Calculated properties

With r2SCAN meta-GGA, we obtain for Si substituting for Al (next to 9 Al, 2 Mo and 3 Ru) in MoRuAl4 (space group Cmmm) (1 in 24) a unit cell dimension a of 4.512 angstrom, a unit-cell parameter b of 8.463 angstrom, a c lattice constant of 4.521 angstrom, a mean dopant-site bond length (CN = 14) of 2.827 angstrom and a relative change in volume per atom of -0.426 %.
With r2SCAN meta-GGA, we obtain for TiMo2NbC4 (space group C2/m) a unit cell dimension a of 10.26 angstrom, a unit-cell parameter b of 3.086 angstrom, a c lattice constant of 5.380 angstrom, a volumetric mass density of 7.526 g cm⁻³, an average nearest-neighbor distance ⟨d_NN⟩ of 2.154 angstrom and a conventional unit-cell parameter β of 99.62 °.
Calculations on a Co dopant on a Ni site (CoNi) in Ni1 Sc2 (space group Fd-3m) (1/8 substitution) with r2SCAN meta-GGA yield a unit cell dimension a of 12.05 angstrom, a mean dopant-site bond length (CN = 12) of 2.858 angstrom and a relative change in volume per atom of -0.415 %.
Calculations on Sr substituting for Mg (2-fold site) in MgB7 (space group C2/m) (1 in 8) with r2SCAN meta-GGA yield a unit cell dimension a of 10.11 angstrom, a unit-cell parameter b of 10.54 angstrom, a c lattice constant of 5.949 angstrom, a mean dopant-site bond length (CN = 2) of 2.544 angstrom and a relative change in volume per atom of 1.727 %.
Calculations on Y4Rh3Au (space group P4/mmm) with r2SCAN meta-GGA yield a unit cell dimension a of 3.436 angstrom and a c lattice constant of 14.04 angstrom.
Calculations on a Te dopant on a Si site (TeSi) in zinc metasilicate (space group Ibam) (1/8 substitution) with DFT (PBEsol) yield a unit cell dimension a of 9.219 angstrom, a unit-cell parameter b of 10.54 angstrom, a c lattice constant of 5.699 angstrom, a mean dopant-site bond length (CN = 4) of 1.957 angstrom and a relative change in volume per atom of -1.198 %.
With r2SCAN meta-GGA, we obtain for a Ga dopant on a Si site (GaSi) (site 3 of 8) in 24R-carborundum (Ga doping level: 12.5%) a unit cell dimension a of 3.088 angstrom, a c lattice constant of 61.47 angstrom, a mean dopant-site bond length (CN = 4) of 2.003 angstrom and a relative change in volume per atom of 2.343 %.
Calculations on a (010)-oriented film of As4 Au2 La3 (slab thickness of about 8 Å, surface indexed in the ordered cell) with DFT (PBEsol) yield a unit cell dimension a of 8.783 angstrom, a unit-cell parameter b of 13.76 angstrom, an average nearest-neighbor distance ⟨d_NN⟩ of 2.666 angstrom and a distance between the outermost atomic planes of 6.673 angstrom.
Calculations on beta-CoGa with DFT (PBEsol) yield a unit cell dimension a of 2.840 angstrom. Experimentally, it has a = 2.87 Å (CsCl (B2) type).
Calculations on N substituting for C in Si4CGe3 (space group Pmm2) (1 in 4) with r2SCAN meta-GGA yield a unit cell dimension a of 3.766 angstrom, a unit-cell parameter b of 7.432 angstrom, a c lattice constant of 5.178 angstrom, a mean dopant-site bond length (CN = 4) of 2.151 angstrom and a relative change in volume per atom of 0.544 %.
Calculations on ordered Sn0.5Ge0.5Se0.5Te0.5 (space group Cm) with DFT (PBEsol) yield a unit cell dimension a of 7.230 angstrom, a unit-cell parameter b of 4.174 angstrom and a c lattice constant of 7.481 angstrom.
Calculations on an Al dopant on a Ga site (AlGa) in As3 Ga1 In2 (space group P2_1) (1/4 substitution) with r2SCAN meta-GGA yield a unit cell dimension a of 5.976 angstrom, a unit-cell parameter b of 5.959 angstrom, a c lattice constant of 9.393 angstrom, a mean dopant-site bond length (CN = 4) of 2.468 angstrom and a relative change in volume per atom of 0.128 %.
Calculations on Mg2Ir5B2As (space group P4/mbm) with r2SCAN meta-GGA yield a unit cell dimension a of 9.399 angstrom and a c lattice constant of 2.955 angstrom.
Calculations on a Ru dopant on a Ta site (RuTa) in Cu1 Se4 Ta4 Te4 (space group I-4m2) (1/8 substitution) with DFT (PBEsol) yield a unit cell dimension a of 7.551 angstrom, a c lattice constant of 10.63 angstrom, a mean dopant-site bond length (CN = 3) of 2.520 angstrom and a relative change in volume per atom of -1.677 %.
Calculations on a Cd dopant on a Mg site (CdMg) (14-fold site) in Ge1 La4 Mg3 (space group P4/mmm) (1/12 substitution) with r2SCAN meta-GGA yield a unit cell dimension a of 3.987 angstrom, a c lattice constant of 15.14 angstrom, a mean dopant-site bond length (CN = 14) of 3.673 angstrom and a relative change in volume per atom of -0.324 %.
Calculations on an Al dopant on a Zn site (AlZn) (site 2 of 2) in Be1 Te2 Zn1 (space group Cm) (1/8 substitution) with r2SCAN meta-GGA yield a unit cell dimension a of 13.67 angstrom, a unit-cell parameter b of 4.142 angstrom, a c lattice constant of 7.334 angstrom, a mean dopant-site bond length (CN = 4) of 2.681 angstrom and a relative change in volume per atom of 0.451 %.
Calculations on an Ag dopant on a Cd site (AgCd) (site 1 of 3) in Cd3 Mg2 S6 Zn1 (space group P3m1) (1/12 substitution) with r2SCAN meta-GGA yield a unit cell dimension a of 4.036 angstrom, a c lattice constant of 19.91 angstrom, a mean dopant-site bond length (CN = 4) of 2.509 angstrom and a relative change in volume per atom of -0.397 %.
With r2SCAN meta-GGA, we obtain for a Ru dopant on an Ir site (RuIr) in Ba2 Ir3 O9 (space group I23) (1/6 substitution) a unit cell dimension a of 9.440 angstrom, a mean dopant-site bond length (CN = 6) of 1.953 angstrom and a relative change in volume per atom of -0.358 %.
Calculations on LaYFe2CGe2 (space group Cm) with r2SCAN meta-GGA yield a unit cell dimension a of 10.88 angstrom, a unit-cell parameter b of 4.031 angstrom and a c lattice constant of 7.012 angstrom.
Calculations on WSnS2Se2 (space group Cm) with r2SCAN+rVV10 yield a unit cell dimension a of 12.57 angstrom, a unit-cell parameter b of 3.381 angstrom, a c lattice constant of 6.475 angstrom, a volumetric mass density of 6.451 g cm⁻³, an average nearest-neighbor distance ⟨d_NN⟩ of 2.485 angstrom and a conventional unit-cell parameter β of 101.0 °.
With r2SCAN meta-GGA, we obtain for a N dopant on a Se site (NSe) in ordered Ga1.5Al0.5Se0.5Te2.5 (space group Cm) (1/5 substitution) a unit cell dimension a of 13.78 angstrom, a unit-cell parameter b of 4.129 angstrom, a c lattice constant of 12.17 angstrom, a mean dopant-site bond length (CN = 2) of 1.794 angstrom and a relative change in volume per atom of -1.065 %.
Calculations on RbKPtTe2 (space group Imm2) with HSE06 hybrid DFT yield a unit cell dimension a of 4.005 angstrom, a unit-cell parameter b of 8.088 angstrom and a c lattice constant of 10.62 angstrom.
With r2SCAN meta-GGA, we obtain for Ge1 Pd1 Pt2 (space group Fmmm) a unit cell dimension a of 7.708 angstrom, a unit-cell parameter b of 7.794 angstrom and a c lattice constant of 8.041 angstrom.
With DFT (PBEsol), we obtain for Mn2 V1 Zn1 (space group P4/mmm) (remark: doubtful) a unit cell dimension a of 2.913 angstrom, a c lattice constant of 5.664 angstrom, a volumetric mass density of 7.817 g cm⁻³, an average nearest-neighbor distance ⟨d_NN⟩ of 2.479 angstrom and a shortest nearest-neighbor distance of 2.458 angstrom.